Compound; Case; Functional; Largest harmonic vibrational wave number ν̃ [cm^-1]
aqueous-phase [NbO(H2PO4)2(OH)(H2O)2]; "distorted octahedral, singlet, ligand bound by 2 phosphoryl O, protonated at phosphoryl O ×4; ligand, in any protonation state: phosphate"; B3LYP-D4/C-PCM with no outer waters; 3803